First-principles data

When one impact of a neutral 50 eV Ar atom on Si(100)-(2×1), with one H on each dimer atom (incident along the normal, on a line that passes 0.35 Å from H 1.4 Å above the top and 0.28 Å from Si at the top, slab at 0 K, depths below the host's highest atom, negative above it) is calculated with r2SCAN molecular dynamics (remark: one trajectory, not a mean), the projectile's kinetic energy 23.9 fs into the simulation is 16.01 eV, the projectile's kinetic energy 34.4 fs into the simulation is 3.17 eV, the projectile's kinetic energy 97.6 fs into the simulation is 1.16 eV, the projectile's kinetic energy 192.2 fs into the simulation is 1.09 eV, the projectile's kinetic energy 242.8 fs into the simulation is 1.47 eV and the projectile's kinetic energy 311 fs into the simulation is 1.70 eV.
We ran DD-r2SCAN on Ca on Y's site next to Zr on Y's site in cubic Y2O3 in Ia-3 (in its lowest form at each charge) (remark: the supercell may bias an open shell's anisotropy; not checked against measurements) and found that its (dE_f/dε_∥)_min over orientations, (001) biaxial strain, tension positive, q = -1, E_F = E_VBM is 11 meV/%, its upper bound over defect orientations of the formation energy change per unit tensile biaxial strain in the (001) plane, charge -1, Fermi level at VBM is 41 meV/%, its lowest slope of formation energy vs. tensile strain among defect orientations, uniaxial stress along [110], charge -1, Fermi level at the valence band maximum is -14 meV/% and its maximum strain derivative of the defect formation energy over orientations, uniaxial tension along [110], charge state -1, Fermi level at the VBM is 30 meV/%.
We ran r2SCAN with semicore states on an O atom (bonded to 4 Zn at 1.93 to 2.07 Å) (the higher in coupling of 2 such) in amorphous indium zinc oxide with an atomic In:Zn ratio of 1:3 (quenched structure 5, no defects) (remark: such values missed their lab check; a learned potential made the glass) and found that its electric quadrupole coupling constant C_Q of the O-17 nucleus is 1.97 MHz.
We ran r2SCAN molecular dynamics on the recoil ejection of OH from the surface of (-111)-oriented hydroxylated monoclinic HfO2 with 2.3 terminal OH per nm² and 2.3 bridging OH per nm² (8.009 eV center-of-mass recoil of OH along the outward normal, with its O atom 1.22 Å below the highest atom and 2 O-Hf bonds to the substrate, cell area 1.31 nm², T = 0 K, one trajectory) and found that its net restoring force F acting on the recoiling OH at 5.77 fs is 3.59 eV/Å, its net restoring force F acting on the recoiling OH at 12.19 fs is 3.45 eV/Å, its net restoring force F acting on the recoiling OH at 19.66 fs is 2.54 eV/Å, its net restoring force F acting on the recoiling OH at 28.43 fs is 1.73 eV/Å, its net restoring force F acting on the recoiling OH at 38.65 fs is 1.07 eV/Å and its net restoring force F acting on the recoiling OH at 50.05 fs is 0.67 eV/Å.
We ran r2SCAN on the H-P pair (interstitial H and P on Mo's site) in Mo in Im-3m, no. 229 (108-site cell, d_pair = 4.21 Å, 1 host neighbor in common, CN(H–Mo) = 4) (remark: not checked against measurements; may not be converged with the k-mesh) and found that its binding energy (positive for attraction) is 0.032 eV.
We ran ωB97X-D3(BJ) on the bimolecular gas-phase exchange MoOF4 + Al(C2H5)3 → MoO(C2H5)F3 + Al(C2H5)2F and found that its Δ_rS(298 K, 1 bar) is 15.8 J/(mol K) and its zero-point energy difference (products minus reactants) is 3.1 kJ/mol.
When a pair made of a Hf atom occupying an In lattice site and the O self-interstitial in InGaZnO4 in P2/m, no. 10 (cation-ordered structure, In site coordinated by 6 O, average distance 2.19 Å, total magnetic moment 0 μB for q = +1 and 1 μB for q = 0, metastable configuration for q = +1) is calculated with r2SCAN (remark: one charge is never the lowest (negative U)), the mass-weighted displacement ΔQ between charge states +1 and 0 is 4.34 amu^½ Å and the largest shift in atomic position between the relaxed +1 and 0 charge states is 0.33 Å.
We ran r2SCAN with semicore states on an O atom (bonded to 3 Ga at 1.81 to 1.95 Å) in amorphous oxide with a metal composition of In:Ga:Zn = 1:4:1 (quenched structure 8, no defects) (remark: such values missed their lab check; a learned potential made the glass) and found that its electric quadrupole coupling constant C_Q of the O-17 nucleus is 4.91 MHz.
We ran CCSD(T) with measured sublimation enthalpies and rev-vdW-DF2's formation energy of the solid on the reaction MoOCl4(g) + 7/3 SiH3CH3(g) → MoSi2(s) + 1/3 SiCl3CH3(g) + CO(g) + 3 H2(g) + CH4(g) + 3 HCl(g) and found that its Δ_rH(298 K) is -2.00 eV.
When N on O's site next to Ti on Mg's site in MgO in Fm-3m (charge 0, spin 1/2, about C4v symmetry, nucleus: Ti with 1 N at 1.89 Å and 5 O at 2.13 to 2.20 Å, part of the defect and with the most spin) is calculated with r2SCAN on HSE06 geometries, the spin-up minus spin-down electron count in the atom's Voronoi cell is 0.898 electrons.
We ran DD-PBE0 on HSE06 geometries on a Ca atom occupying a Ga lattice site in GaN (charge 0, spin 1/2, about Cs symmetry, nucleus: Ca with 4 N at 2.20 to 2.26 Å, part of the defect, 2.26 Å from the atom with the most spin) (remark: the isotropic part lacks core polarization) and found that its a_iso for calcium-43 is -5.72 MHz and its anisotropic ⁴³Ca hyperfine constant b (A∥ = a + 2b) is -6.83 MHz.
We ran HSE06 ΔSCF on r2SCAN geometries on a Ga atom (with a share of the trapped electrons; neighbours O at 1.88, 1.90 and 1.91 Å; nearest metal In at 2.68 Å; 1.76 Å from the defect) at an O vacancy (charge 0; the missing O was bonded to 1 In, 2 Ga and 1 Zn; nearest metals Ga at 1.8 Å, In at 1.8 Å, Zn at 2.5 Å, Ga at 2.5 Å and Ga at 3.5 Å) in amorphous oxide with a metal composition of In:Ga:Zn = 3:2:1 (remark: not checked against measurements; a learned potential made the glass) and found that its Ga 2p BE shift vs. mean Ga BE of the defect-free film is -0.18 eV.
When gaseous BeBr2 (name: beryllium dibromide) is calculated with G0W0@ωB97X-D3(BJ)//ωB97X-D3(BJ), the vertical ionization energy from occupied level 1 (counted from the HOMO, degenerate levels as one) is 11.3 eV.
We ran LAK on r2SCAN geometries on an O atom (bonded to 3 Ga; 2.32 Å from the defect) at an O vacancy (charge +2; the missing O was bonded to 4 Ga; nearest metals Ga at 2.0 Å, Ga at 2.1 Å, Ga at 2.3 Å, Ga at 2.4 Å and Ga at 3.6 Å) in amorphous gallium zinc oxide with an atomic Ga:Zn ratio of 5:1 (remark: such values missed their lab check; a learned potential made the glass) and found that its electric quadrupole coupling constant C_Q of the O-17 nucleus is 6.19 MHz.
We ran rev-vdW-DF2//r2SCAN+rVV10 on the reaction SiCl3* → SiCl2* + Cl* (further dissociation; following Si2Cl6 → SiCl3* + SiCl3*; the grafted Si is bonded to one O of the surface; SiCl3 = trichlorosilyl) on clean α-Al2O3(0001) surface (1.37 nm² supercell) (remark: not checked against measurements; the initial surface has a lower form) and found that its reaction energy (negative = exothermic) is -1.68 eV.
When the band of the antisymmetric deformation of CH3 bonded to Si (6 modes per cell) at the reacting site before the step O-SiMe3* + AlMe2(OiPr) → O-AlMe(OiPr)* + SiMe4 (earlier: SiMe3(NMe2) binds at O-H and loses NMe2 as HNMe2) on (101) surface of α-cristobalite SiO2 with 4.9 Q³ silanols/nm² (1.6 nm² surface cell) is calculated with rev-vdW-DF2 (remark: not checked against measurements), the surface-normal component of the infrared intensity per cell is 9.0 km/mol.
When the reaction I(g) → I(surface) on initially clean Ru(10-10) after adsorption of 2.2 I atoms per nm² (0.92 nm² supercell) is calculated with RPBE//r2SCAN+rVV10 (remark: r2SCAN+rVV10 missed its lab check; r2SCAN+rVV10's magnetism here may be an artefact), the coverage-averaged reaction energy, 0 → this coverage is -2.89 eV.
When an unsupported 6-cation-layer HfO2 (001) slab cleaved from the antipolar Pbca phase (Miller indices referred to a 10.0 × 5.2 × 5.0 Å cell, clean surfaces, 2 Al substituting for Hf and 1 O vacancy per 52 Å² cell, dopants in the central layers) is calculated with r2SCAN+rVV10 (remark: not checked against measurements; the doped film is only metastable), the layer-resolved mean bond-vector change on doping, cation layer 1 from either surface, face-averaged is 0.04 Å, the layer-resolved mean bond-vector change on doping, cation layer 2 from either surface, face-averaged is 0.14 Å and the layer-resolved mean bond-vector change on doping, cation layer 3 from either surface, face-averaged is 0.32 Å.
We ran detailed balance with unit sticking on optB88-vdW//rev-vdW-DF2 on AlHF2 adsorbed on Al-terminated NiAl(100) (remark: the same calculation in rev-vdW-DF2 missed its lab check on binding energies) and found that its log10 of the thermal desorption rate constant k_des in s⁻¹ at 200 °C is -9.4, its log10 of the thermal desorption rate constant k_des in s⁻¹ at 300 °C is -4.8 and its log10 of the thermal desorption rate constant k_des in s⁻¹ at 400 °C is -1.6.
When a pair made of a C atom occupying an O lattice site and a Ti atom occupying a Ga lattice site in β-Ga2O3 in C2/m, no. 12 (charge 0, spin 1/2, on the Ga site with 6 O at a mean 2.00 Å and the O site with 3 Ga at a mean 1.87 Å, about Cs symmetry, nucleus: O with 3 Ga at 1.84 to 1.96 Å, 3.02 Å from the atom with the most spin) is calculated with r2SCAN on HSE06 geometries (remark: this charge is never the stable one), the ¹⁷O nuclear quadrupole coupling e²Qq/h is 6.33 MHz and the spin-up minus spin-down electron count in the atom's Voronoi cell is 0.029 electrons.
When a vanadium atom occupying an Al lattice site in AlN (charge -1, spin 3/2, about C1 symmetry, nucleus: Al with 4 N at 1.85 to 1.91 Å, 3.03 Å from the atom with the most spin, mean of 2 alike) is calculated with r2SCAN on HSE06 geometries, the aluminum-27 nuclear quadrupole coupling eQV_zz/h is -1.86 MHz and the spin-up minus spin-down electron count in the atom's Voronoi cell is 0.006 electrons.
When a pair made of a N atom occupying an O lattice site and the H interstitial in α-quartz GeO2 (charge 0, C1 symmetry, local vibrational mode: the 2nd highest of 3, a bend or wag of H across its bond to N) is calculated with r2SCAN, the proportion of the vibrational mode's kinetic energy localised on the hydrogen of the defect is 0.84, the proportion of the vibrational mode's kinetic energy localised on the nitrogen of the defect is 0.15 and the inclination to the c axis of the motion of the hydrogen atom in the defect is 54 degrees.
We ran RPBE//rev-vdW-DF2 on CN_ad → C_ad + N_ad on Co/Si-terminated CoSi2(110) (remark: not checked against measurements) and found that its reaction energy with each species adsorbed separately is 0.41 eV.
When the F-43m SiGe host with sulfur incorporated at 3.12% of the silicon lattice positions (7.3×10²⁰ cm⁻³) (ordered alloy phase, neutral dopant superlattice, r2SCAN cell parameters of the undoped host, -43m symmetry at the dopant, SOC excluded) is calculated with HSE06 on r2SCAN geometries (remark: not checked against measurements; another form is close in energy, and other methods may prefer it; its carriers are neither clearly free nor bound; the conduction band edge is ill-defined), the doping-induced shift of the lowest level of the split conduction band edge is -0.368 eV, the spectral weight (split conduction band edge, lowest level) is 31 %, the energy shift on doping of the second-lowest component of the split conduction band minimum is 0.002 eV, the CB-edge spectral weight in the 2nd-lowest split level is 35 %, the energy change from undoped to doped crystal for the third-lowest sublevel of the conduction band minimum is 0.190 eV and the spectral weight of the third-lowest split conduction-band-edge level is 32 %.
We ran PBEsol on HSE06 geometries on a Fe atom occupying a Si lattice site in zinc-blende SiGe in F-43m, no. 216 (an ordered alloy, charge -2, spin 2, about Td symmetry, nucleus: Ge with 4 Si at 2.39 to 2.40 Å, 9.92 Å from the atom with the most spin, mean of 12 alike) (remark: a mean over unlike nuclei or directions; the isotropic part lacks core polarization) and found that its isotropic component of the germanium-73 hyperfine tensor is 0.14 MHz and its uniaxial part (A∥ − A_iso)/2 of the Ge-73 hyperfine tensor is -0.08 MHz.
We ran r2SCAN + harmonic transition-state theory on diffusion of interstitial P in Ni3Al in Pm-3m, no. 221 (via kick-out of Ni by P, p(PH3) = p(H2) = 1 bar, assuming the dilute limit and no compound formation) (remark: not checked against measurements; run without spin, though r2SCAN would give the crystal moments) and found that its log₁₀[Φ/(atoms m⁻¹ s⁻¹)] at 100 °C is -5.3 and its log₁₀[Φ/(atoms m⁻¹ s⁻¹)] at 400 °C is 7.4.
We ran transition-state theory on PBEsol on an isolated In adatom at the B-type step (triangular microfacet) on Rh(111) (remark: the same calculation in r2SCAN+rVV10 missed its lab check on barriers) and found that its interlayer mass-transport rate per path, hopping mechanism, downward, at 25 °C is 670000 s⁻¹, its interlayer mass-transport rate per path, hopping mechanism, downward, at 100 °C is 1.2e+07 s⁻¹, its interlayer mass-transport rate per path, hopping mechanism, downward, at 250 °C is 3.2e+08 s⁻¹ and its interlayer mass-transport rate per path, hopping mechanism, downward, at 400 °C is 2e+09 s⁻¹.
When an ordered monolayer of the carboxylic acid C13H26O2 (R-COOH → RCOO* + ½ H2, R = dodecyl) on clean platinum (111) surface (surface density 3.75 molecules per nm², 1 in each cell) is calculated with rev-vdW-DF2 (remark: this kind of calculation missed its lab check; such tilts were far too large), the off-normal tilt of the molecular chains is 50 degrees.
We ran rev-vdW-DF2 on SnSSe(Se-Sn-S)/ZrSe2 on sliding AbC AcB → AbC BaC, SnSSe on top and its atoms listed from the bottom (stacking sequence read from the bottom up, capital letters denote anions, lattice-matched by strain) (remark: not checked against measurements; sensitive to the choice of valence shells) and found that its interlayer binding energy in AbC AcB stacking is 19.36 meV/Å², its sliding barrier out of AbC AcB stacking is 25.72 meV per unit cell, its sliding barrier per area out of AbC AcB stacking is 2.098 meV/Å², its sliding barrier out of AbC BaC stacking is 6.15 meV per unit cell and its peak interlayer shear stress out of AbC AcB stacking is 419 MPa.
When the C interstitial in MoP in P-6m2, no. 187 (most favorable position, C surrounded by 3 Mo and 6 P atoms, supplied by CH4 decomposition with H2 evolution) is calculated with r2SCAN (remark: not checked against measurements), the E_sol (no ZPE) is 5.27 eV and the zero-point-corrected energy of solution ΔE_sol is 4.70 eV.
We ran r2SCAN on TiO2 in I4_1/amd, no. 141 (anatase-type lattice, tensile strain along [110] under uniaxial stress, other stresses relaxed) (remark: past the first instability in r2SCAN) and found that its ε_trans along [001] at ε_axial = +7.5% is -2.8 %, its ε_trans along [001] at ε_axial = +10% is -3.6 %, its ε_trans along [001] at ε_axial = +12.5% is -4.3 %, its ε_trans along [001] at ε_axial = +15% is -4.9 %, its ε_trans along [001] at ε_axial = +17.5% is -5.5 % and its ε_trans along [001] at ε_axial = +20% is -6.0 %.
We ran PBEsol on HSE06 geometries on interstitial Ag in 4H-SiC in P63mc (4H polytype, charge 0, spin 1/2, about Cs symmetry) (remark: this charge is never the stable one) and found that its total silver spin population is 0.02 electrons, its total carbon spin population is 0.42 electrons and its total silicon spin population is 0.56 electrons.